Formula  Space group  System  Theory  Remark  Result
I-modified Cu(111) (6.1 I nm⁻² added to the bare surface)  -  recoil ejection of I from the surface, kick along the outward normal to the I atom, which has 3 I-Cu bonds to the surface and is outermost, 0.66 nm² cell at 0 K, one trajectory after a recoil of 3.1 eV  r2SCAN molecular dynamics  may be off, as the trajectory didn't conserve energy well  magnetic moment from the spin density inside the I's atomic spheres at a simulation time of 24.77 fs 0.00 Bohr magnetons; magnetic moment from the spin density inside the I's atomic spheres at a simulation time of 53.92 fs 0.00 Bohr magnetons; magnetic moment from the spin density inside the I's atomic spheres at a simulation time of 88.52 fs 0.00 Bohr magnetons; magnetic moment from the spin density inside the I's atomic spheres at a simulation time of 124.4 fs 0.00 Bohr magnetons; magnetic moment from the spin density inside the I's atomic spheres at a simulation time of 178.2 fs 0.00 Bohr magnetons; magnetic moment from the spin density inside the I's atomic spheres at a simulation time of 237.99 fs 0.00 Bohr magnetons
clean Si(100)-p(2×2) surface with asymmetric dimers  -  Cl atom (bonded to Si of the surface; one of 2 alike) of reacted WCl5 (split into Cl3W (on Si) and 2 × Cl (on Si)), coverage 0.85 per nm²  PBEsol ΔSCF on r2SCAN+rVV10 geometries  its lab check passed, but had no case like this; other products may be lower  Cl 2p3/2 binding energy (referenced to the vacuum level of the adsorbate-free surface, calibrated to one measured line) 203.98 eV
vapor-phase oxidative addition (OA) step Pt(CH2CHCH2)2 + SiHCl3 → PtH(CH2CHCH2)2(SiCl3)  -  -  PBE0-D3(BJ)//ωB97X-D3(BJ)  the same calculation in ωB97M-V missed its lab check on activation energies  ΔH‡ (298 K, singlet path, vs. separated reactants) 23.5 kJ/mol
gaseous Mo(OH)(SH)Cl4  -  -  ωB97X-D3(BJ)  -  dipole moment μ 0.45 D
wurtzite ZnO  P63mc  interstitial N, charge 0, spin 1/2, about Cs symmetry  PBEsol on HSE06 geometries  -  N↑ − N↓ summed over all N atoms 0.67 electrons; N↑ − N↓ summed over all O atoms 0.25 electrons; N↑ − N↓ summed over all Zn atoms 0.08 electrons
clean Ge(100)-p(2×2) surface with asymmetric dimers  -  C atom (bonded to H and 2 C; one of 2 alike) of intact adsorbed MgCp2, coverage 0.78 per nm²  r2SCAN on r2SCAN+rVV10 geometries  partly dissociated, with a bond stretched by over 18%  net Bader charge of the carbon atom in the ground state -0.04 e
Si3H8* → SiH3SiH2* + SiH3* step on Si-terminated NbSi2(10-12) already holding 7.8 CH3* per nm²  -  1.53 nm² cell  RPBE//rev-vdW-DF2  not checked against measurements; the surface itself rearranges; it may split as it lands; the layer rearranges into a higher form than its reference, and a lower one may exist; may include a further rebuilding of the surface  ΔrE for separately adsorbed species 0.69 eV
single Co interstitial in densified amorphous SiO2  -  charge +1, mean over cells  r²SCAN  the glass is a bond-switching model  q_Bader(Co) at the starting point of migration 0.83 e; initial-state total magnetic moment for migration 2 Bohr magnetons; d_min(Co–X), X = any atom, migration initial state 2.17 Å; E_strain of the glass (initial state of migration) 0.51 eV